Within HSE06, the (110) Zn3CoTi4 surface (P4/mmm) (4.3 Å film) is found to have a DOS within ~0.2 eV of EF of 0.366 states/eV per atom, a near-EF spin polarization of 21.81 % and a highest spin moment of any atom of 1.644 μ_B.